First-principles data

compound  space group  theory  result
tetragonal YMo2N3  P4/mmm  PET-MAD, harmonic, on a structure that the potential relaxed and DFT didn't  lowest optical phonon at Γ (negative if imaginary) by a learned potential 61 cm⁻¹; highest phonon at Γ without the LO shift by a learned potential 568 cm⁻¹; lowest phonon among the waves that double the cell (negative if imaginary) by a learned potential -104 cm⁻¹; most imaginary phonon (negative, or 0 if there is none) by a learned potential -104 cm⁻¹; top of the phonon spectrum by a learned potential 758 cm⁻¹
orthorhombic SrCuIn5  Cmmm  PET-MAD, harmonic, on a structure that the potential relaxed and DFT didn't  lowest optical phonon at Γ (negative if imaginary) by a learned potential 21 cm⁻¹; highest phonon at Γ without the LO shift by a learned potential 215 cm⁻¹; lowest phonon among the waves that double the cell (negative if imaginary) by a learned potential 11 cm⁻¹; most imaginary phonon (negative, or 0 if there is none) by a learned potential 0 cm⁻¹; top of the phonon spectrum by a learned potential 215 cm⁻¹; mean phonon frequency by a learned potential 100 cm⁻¹
orthorhombic Hf3BN5  Pbam  PET-MAD, harmonic, on a structure that the potential relaxed and DFT didn't  lowest optical phonon at Γ (negative if imaginary) by a learned potential 49 cm⁻¹; highest phonon at Γ without the LO shift by a learned potential 1101 cm⁻¹; lowest phonon among the waves that double the cell (negative if imaginary) by a learned potential 37 cm⁻¹; most imaginary phonon (negative, or 0 if there is none) by a learned potential 0 cm⁻¹; top of the phonon spectrum by a learned potential 1113 cm⁻¹; mean phonon frequency by a learned potential 438 cm⁻¹